TcRh3 [No. 194] was studied in r2SCAN, where its theoretical density equals 12.26 g/cc, its energy relative to competing phases equals 48 meV atom⁻¹, its atomisation energy per atom equals 5.72 eV/atom and its DOS at E_F equals 1.19 per eV per atom.
Within r²SCAN+rVV10, Na2CuP [No. 63] is found to have a theoretical density of 3.05 g/cc, an energy relative to competing phases of -39 meV atom⁻¹ and an atomisation energy per atom of 2.94 eV/atom.
Within r2SCAN, Ba3P14 [No. 14] is found to have a theoretical density of 3.18 g/cc, an energy relative to competing phases of -19 meV atom⁻¹ and an atomisation energy per atom of 3.78 eV/atom.
Within r2SCAN, ordered V3W1.5Mo0.5 [No. 11] is found to have a theoretical density of 11.12 g/cc, an energy relative to competing phases of 6 meV atom⁻¹, an atomisation energy per atom of 5.83 eV/atom and a DOS at E_F of 0.87 per eV per atom.
ZrVSi [P4/nmm] was studied in r2SCAN, where its theoretical density equals 5.78 g/cc, its energy relative to competing phases equals -68 meV atom⁻¹, its atomisation energy per atom equals 5.82 eV/atom and its DOS at E_F equals 0.43 per eV per atom.
ordered TiSb0.5P0.5 [No. 194] was studied in r2SCAN, where its theoretical density equals 5.72 g/cc, its energy relative to competing phases equals -62 meV atom⁻¹, its atomisation energy per atom equals 4.84 eV/atom and its DOS at E_F equals 0.35 per eV per atom.
Within r2SCAN, Co21Sn2B6 [No. 225] is found to have a theoretical density of 8.80 g/cc, an energy relative to competing phases of 39 meV atom⁻¹, an atomisation energy per atom of 5.01 eV/atom and a DOS at E_F of 0.93 per eV per atom.
Cs3OCl [Pm-3m] was studied in r2SCAN, where its theoretical density equals 3.97 g/cc, its energy relative to competing phases equals 91 meV atom⁻¹ and its atomisation energy per atom equals 2.74 eV/atom.
Hg2CdSe2S [Cmc21] was studied in r²SCAN+rVV10, where its theoretical density equals 7.05 g/cc, its energy relative to competing phases equals 39 meV atom⁻¹ and its atomisation energy per atom equals 2.27 eV/atom.
When Ti2GeC (P63/mmc) is measured, the density is 5.68 g/cm³ (theoretical density from lattice parameters). Ti2GeC MAX phase [P63/mmc] was studied in r2SCAN, where its theoretical density equals 5.63 g/cc, its energy relative to competing phases equals -3 meV atom⁻¹, its atomisation energy per atom equals 6.10 eV/atom and its DOS at E_F equals 0.39 per eV per atom.
Within r2SCAN, Fe3Pt4Al [No. 123] is found to have a theoretical density of 14.41 g/cc, an energy relative to competing phases of 16 meV atom⁻¹, an atomisation energy per atom of 5.56 eV/atom and a DOS at E_F of 0.45 per eV per atom.
Measurements on Zr3N4 (I-43d) find a density of 7.15 g/cm³ (cubic (c-Zr3N4)). Within r2SCAN, cubic zirconium(IV) nitride is found to have a theoretical density of 7.04 g/cc, an energy relative to competing phases of 61 meV atom⁻¹ and an atomisation energy per atom of 6.92 eV/atom.
Gd3CuO6 [R-3] was studied in r²SCAN+U+rVV10, where its theoretical density equals 7.61 g/cc and its energy relative to competing phases equals 108 meV atom⁻¹.
LiHC2O2 [No. 14] was studied in r²SCAN+rVV10, where its theoretical density equals 1.59 g/cc, its energy relative to competing phases equals 193 meV atom⁻¹ and its atomisation energy per atom equals 5.28 eV/atom.
Within r²SCAN+rVV10, Ga4SnSb2Se [No. 121] is found to have a theoretical density of 5.44 g/cc, an energy relative to competing phases of 47 meV atom⁻¹ and an atomisation energy per atom of 3.21 eV/atom.
Within r2SCAN, BaZn(BO3)F [P-6] is found to have a theoretical density of 4.89 g/cc, an energy relative to competing phases of 8 meV atom⁻¹ and an atomisation energy per atom of 5.54 eV/atom.
G-phase Hf6Co16Si7 was studied in r2SCAN, where its theoretical density equals 10.17 g/cc, its energy relative to competing phases equals -64 meV atom⁻¹, its atomisation energy per atom equals 5.66 eV/atom and its DOS at E_F equals 0.39 per eV per atom.
Ti3Bi [Cmcm] was studied in r2SCAN, where its theoretical density equals 7.78 g/cc, its energy relative to competing phases equals 38 meV atom⁻¹, its atomisation energy per atom equals 4.24 eV/atom and its DOS at E_F equals 0.89 per eV per atom.
Fe15O16 [P1] was studied in r²SCAN+U, where its theoretical density equals 5.50 g/cc and its energy relative to competing phases equals 59 meV atom⁻¹.
Within r²SCAN+rVV10, MgHg2Se3 [No. 44] is found to have a theoretical density of 6.56 g/cc, an energy relative to competing phases of 36 meV atom⁻¹ and an atomisation energy per atom of 2.52 eV/atom.
Dy2V2O7 [Fd-3m] was studied in r2SCAN, where its theoretical density equals 7.18 g/cc, its energy relative to competing phases equals 55 meV atom⁻¹ and its DOS at E_F equals 0.08 per eV per atom.
Within r2SCAN, TaCoNi2 [No. 59] is found to have a theoretical density of 12.29 g/cc, an energy relative to competing phases of 4 meV atom⁻¹, an atomisation energy per atom of 5.76 eV/atom and a DOS at E_F of 0.39 per eV per atom.
Experiment gives KIrO3 (KSbO3 type, Pn-3) a density of 6.5 g/cm³. KIrO3 [No. 221] was studied in r2SCAN, where its theoretical density equals 7.78 g/cc, its energy relative to competing phases equals 172 meV atom⁻¹, its atomisation energy per atom equals 4.35 eV/atom and its DOS at E_F equals 0.38 per eV per atom.
Within r²SCAN+U, Tl4Ni7(PO4)6 [No. 8] is found to have a theoretical density of 5.96 g/cc and an energy relative to competing phases of 5 meV atom⁻¹.
Within r2SCAN, CuHg2AlS4 [No. 82] is found to have a theoretical density of 5.90 g/cc, an energy relative to competing phases of 16 meV atom⁻¹ and an atomisation energy per atom of 3.12 eV/atom.
Within r²SCAN+U+rVV10, Cu6Mn9O20 [No. 8] is found to have a theoretical density of 5.45 g/cc, an energy relative to competing phases of 28 meV atom⁻¹ and a DOS at E_F of 0.15 per eV per atom.
Within r²SCAN+rVV10, AgCdInS3 [Cm] is found to have a theoretical density of 4.86 g/cc, an energy relative to competing phases of 20 meV atom⁻¹ and an atomisation energy per atom of 3.34 eV/atom.
As measured, NbRhSn (F-43m) has a density of 9.06 g/cm³ (AgAsMg type, powder, X-ray density). Within r2SCAN, NbRhSn [No. 216] is found to have a theoretical density of 8.91 g/cc, an energy relative to competing phases of -171 meV atom⁻¹ and an atomisation energy per atom of 5.62 eV/atom.
Within r²SCAN+rVV10, Lu2Cu2In [P4/mbm] is found to have a theoretical density of 10.08 g/cc, an energy relative to competing phases of -39 meV atom⁻¹, an atomisation energy per atom of 4.43 eV/atom and a DOS at E_F of 0.68 per eV per atom.
Within r2SCAN, Sc6SbSe5 [No. 12] is found to have a theoretical density of 5.13 g/cc, an energy relative to competing phases of 41 meV atom⁻¹, an atomisation energy per atom of 4.96 eV/atom and a DOS at E_F of 0.55 per eV per atom.
Within r²SCAN+rVV10, Cd3In2Se6 [No. 146] is found to have a theoretical density of 5.46 g/cc, an energy relative to competing phases of 21 meV atom⁻¹ and an atomisation energy per atom of 3.01 eV/atom.
Ba3Ni7B2 [R-3m] was studied in r2SCAN, where its theoretical density equals 7.48 g/cc, its energy relative to competing phases equals 144 meV atom⁻¹, its atomisation energy per atom equals 4.29 eV/atom and its DOS at E_F equals 0.39 per eV per atom.